DFT-r2SCAN run on EuYScZrO₆ (P2₁, No. 4) finished: D_calc = 6.07 g cm⁻³, formation energy with respect to competing phases = 23 meV/atom, cohesive energy (E_coh) = 7.00 eV/atom
r2SCAN+rVV10 run on NaNbSe₂ (P6₃/mmc, No. 194) finished: D_calc = 5.65 g cm⁻³, cohesive energy (E_coh) = 4.52 eV/atom
DFT-r2SCAN run on HfNbCr₄ (F-43m, No. 216) finished: D_calc = 9.36 g cm⁻³, formation energy with respect to competing phases = 102 meV/atom, cohesive energy (E_coh) = 4.35 eV/atom, DOS(EF) = 0.54 per eV per atom
DFT-r2SCAN run on Y₂Co₁₅Ni₂ (C2/m, No. 12) finished: D_calc = 8.21 g cm⁻³, formation energy with respect to competing phases = 1 meV/atom, cohesive energy (E_coh) = 4.75 eV/atom, DOS(EF) = 0.77 per eV per atom